## otherwise hydrogen-terminated Si(110) surface, band of the Si-Cl stretch of Cl bonded to Si (one mode per cell) at the reacting site before the step SiH2Cl* → SiH* + HCl(g) (at two bonded surface atoms (Si-SiH2Cl and Si-H)), cell covering 1.3 square nanometres
DFT-PBEsol results
average length of the stretching bonds: 2.073 Å

## OH-terminated α-cristobalite SiO₂(101) with 4.9 single Si-OH groups per nm², band of the antisymmetric Ru-C stretch of CH bonded to two C and Ru (mixed with the skeletal bend at CH bonded to two C and Ru; one mode per cell) at the reacting site after the step O-H* + Ru(EtCp)(dmpd) → O-Ru(EtCp)* + Hdmpd (dmpd = 2,4-dimethylpentadienyl), cell covering 1.6 square nanometres
DFT-PBEsol results
remark: the product may have lower forms
average length of the stretching bonds: 2.084 Å